- WNi2 (Immm, #71): OFR2 density of states within about 0.2 eV of the Fermi level 0.597 states/eV per atom, mean Fermi velocity 4.173 10⁵ m/s
- lanthanum monoxide (Fm-3m, #225): WC volume 16.7 Å³ per atom
- La4ZnIn (P4/mmm, #123): PBEsol resistivity times mean free path, ρλ (in the basal plane) 9.247 10⁻¹⁶ Ω m², resistivity times mean free path, ρλ (along c) 18.36 10⁻¹⁶ Ω m², Poisson's ratio (Hill average) 0.313, longitudinal speed of sound in a polycrystal 2.856 km/s, transverse speed of sound in a polycrystal 1.490 km/s, elastic Debye temperature 160.7 K
- LiIrBiAsO6 (R3, #146): MACE-MPA-0 (machine-learned potential) energy of formation -1.31 eV per atom
- CeNiO3 (R-3c, #167): HISS largest spin moment on one atom 1.719 μB
- Ba2PbSrO4 (P4/mmm, #123): TM hole mass (harmonic mean over directions) 0.207 m_e
- NiIr3Co4 (C222, #21): HSE06 (remark: doubtful: the cell isn't fully relaxed) volume 12.8 Å³ per atom
- K2Li2SnSe4 (C2/m, #12): PET-OMat-S (machine-learned potential) shear modulus (Hill average) 15.43 GPa, Young's modulus (Hill average) 38.74 GPa, Poisson's ratio (Hill average) 0.256, longitudinal speed of sound in a polycrystal 3.527 km/s, transverse speed of sound in a polycrystal 2.020 km/s, elastic Debye temperature 226.4 K
- YHBr2 (P63/mmc, #194): MN15-L hole mass (harmonic mean over directions) 2.665 m_e
- RuPt2 (Cmcm): r2SCAN volume 14.7 Å³ per atom
- AgIr7 (P4/mmm, #123): SevenNet-0 (machine-learned potential) (remark: without LO-TO splitting) top optical phonon 185 cm⁻¹
- CsKGa2Pb2 (P4mm): SevenNet-0 (machine-learned potential) elastic constant C44 6.73 GPa, Poisson's ratio (Hill average) 0.329, longitudinal speed of sound in a polycrystal 2.172 km/s, transverse speed of sound in a polycrystal 1.097 km/s, elastic Debye temperature 110.3 K
- Ag4TiS4 (I-42m, #121): PET-OMat-S (machine-learned potential) bulk modulus 44 GPa
- TcAgF6 (R-3, #148): MACE-MPA-0 (machine-learned potential) (remark: without LO-TO splitting) top optical phonon 544 cm⁻¹
- BeZn2Te3 (P3m1), at 1 GPa: r2SCAN (remark: without LO-TO splitting) top optical phonon 471 cm⁻¹
- BaBSe3 (P1, #1), cell parameters taken from BaBS3: r2SCAN lowest optical phonon at the zone centre (negative if imaginary) 55.05 cm⁻¹, mean electronic relative permittivity 5.925, long-wavelength refractive index (mean over directions) 2.434
- Y2Ag2SeS3 (Cm, #8): revTPSS calculated band gap 2.02 eV
- Li3RhO4 (Cmmm, #65), biaxial ε_∥ = +2%, (010) plane: HSE06 volume 9.0 Å³ per atom
- NbRe4 (I4/mmm, #139): SevenNet-0 (machine-learned potential) volume 15.7 Å³ per atom
- MoNi2 (Cmcm, #63): LDA density of states within about 0.2 eV of the Fermi level 0.819 states/eV per atom
- K2SnHfTeSe3 (Pm, #6): mBJ (remark: doubtful) mean electron mass 0.61 electron masses
- Rb2TeBr5Cl (I4, #79): r²SCAN+D3(BJ)-ATM hole mass (harmonic mean over directions) 1.501 m_e
- GaBP2 (R3m, #160): PET-OMAD-S+D3(BJ) (machine-learned potential) (remark: without LO-TO splitting) top optical phonon 723 cm⁻¹
- LaTi2Al4 (I4/mmm, #139): TPSS density of states within about 0.2 eV of the Fermi level 1.079 states/eV per atom
- ZrTi2Ru3 (P4/mmm, #123): r2SCAN (remark: without LO-TO splitting) top optical phonon 352 cm⁻¹
- Ag2ZnIn (I-4m2, #119): PBEsol bulk modulus 92 GPa
- RuRh2Al3 (P4/mmm), on the lattice of RuCo2Al3: HSE06 density of states within about 0.2 eV of the Fermi level 0.164 states/eV per atom
- Tl4Bi (P-3m1): r2SCAN (remark: without LO-TO splitting) top optical phonon 75 cm⁻¹
- KNaYScSe4 (P2/m, #10): HSE06 calculated smallest direct gap 2.520 eV
- Ta2WRu2 (I4mm, #107): PBEsol lowest optical phonon at the zone centre (negative if imaginary) 36.38 cm⁻¹
- MgIrGa (I4mm, #107), biaxial ε_∥ = +2%, (001) plane: r2SCAN volume 15.3 Å³ per atom
- HfPd4Au (F-43m, #216): vdW-DF-C09 energy of formation -0.45 eV per atom